Simulation summary

When AuIn4 (space group Ccce, No. 68) (biaxial ε_∥ = +2%, (010) plane) is calculated with vdW-DF2, the volume is 32.1 Å³/atom.
When CaZnO2 (space group R-3m) (R-3m order with 38% unlike pairs) is calculated with rigid-ion Morse (force field), the volume is 11.3 Å³/atom.
When P2WO8 (space group Pnnm, No. 58) is calculated with HSE06@PBE, the calculated smallest direct gap is 3.501 eV.
When In2ScAlN4 (space group Cm) (+2% uniaxial strain along [100], other dimensions held) is calculated with WC, the energy relative to the unstrained cell is 3.872 meV/atom and the uniaxial stress, positive in tension is 4.372 GPa.
We ran rev-vdW-DF2 on SnPbSSe (space group Pm) (-1.5% uniaxial strain along [010]) and found that its calculated band gap is 0.52 eV.
When AuGaAl (space group F-43m, No. 216) is calculated with DFT (r2SCAN) (remark: without LO-TO splitting), the top optical phonon is 233 cm-1.
We ran PET-OMAD-S (machine-learned potential) on ordered Ge0.1Si0.9 (space group Imm2, No. 44) (remark: without LO-TO splitting) and found that its top optical phonon is 500 cm-1.
When Ag2SO4 (silver sulphate) (space group Fddd, No. 70) (lattice fixed to that of Na2SO4) is calculated with DFT (PBEsol) (remark: doubtful), the mean electronic relative permittivity is 3.827 and the long-wavelength refractive index (mean over directions) is 1.956. In the lab, unstrained Ag2SO4 (Fddd) shows a refractive index of 1.758.